{"formula": "Sc2Y3AlN6", "sg": "P2/m", "xc": "DFT-PBE", "remark": "doubtful: the gap is so narrow that the bands may be inverted", "hole mass (harmonic mean over directions) [m_e]": 0.378}